First-principles data

## C6H12N2S4 (P-1), at 2 GPa
rVV10 results
remark: doubtful: the gap is so narrow that the bands may be inverted
hole eff. mass (directional harmonic avg.): 1.646 m_e